DFT results

| formula | symmetry | system | theory | remark | result |
|---|---|---|---|---|---|
| YPt5Te | P4/mmm | - | PET-OMat-S (machine-learned potential) | - | lowest zone-centre optic mode frequency (negative when imaginary) 73.67 cm⁻¹ |
| Sc5AlSb6 | R3 | - | MACE-MPA-0 (machine-learned potential) | - | lowest zone-centre optic mode frequency (negative when imaginary) 41.59 cm⁻¹ |
| WSTe | P-3m1 | - | r2SCAN+rVV10 | - | mass density 8.765 g/cc; mean nearest-neighbor separation 2.578 angstrom; a 3.385 angstrom; c lattice constant 13.12 angstrom; avg. NN distance at the W site (6 neighbors) 2.578 angstrom |
| TiMn2Ga | Fm-3m | (001) plane strained biaxially by +1.2% | MGGAC | doubtful | theoretical band gap E_g 0.00 eV |
| CsBrF6 | R-3m | on the lattice of CsClF6 | HSE06 | - | theoretical band gap E_g 5.22 eV |
| W2AlGaS8 | Cm | +6.75% shear strain between [010] and [100] | PBEsol | - | mean density of states in a window of roughly ±0.4 eV centred on E_F 0.199 states/eV per atom; E_strain 12.03 meV/atom; shear stress τ 3.128 GPa |
| MgAl2Se4 | I-4 | - | r²SCAN | - | theoretical band gap E_g 3.39 eV |
| In2Sb2SeSTe4 | Cm | - | r2SCANh | - | theoretical band gap E_g 0.61 eV |
| CaHg3F8 | Pm-3m | - | r²SCAN | doubtful | harmonic mean of the directional hole effective masses 2.555 m₀ |
| Zr2HfNbSe8 | C2/m | +1% biaxial strain in the (100) plane | r2SCAN+rVV10 | - | atomic volume 24.8 Å³ per atom |
| D019 Ti3In | P63/mmc | - | HSE03 | - | theoretical band gap E_g 0.00 eV |
| GeSi2C3 | Cm | -1% biaxial strain in the (001) plane | vdW-DF2 | - | E_strain 3.102 meV/atom; average of the two in-plane principal stresses (tension taken as positive) -4.120 GPa |